Crystal	Symmetry	Theory	Volume [Å³ per atom]
Li2MnSnS4	Pc	r2SCAN	22.1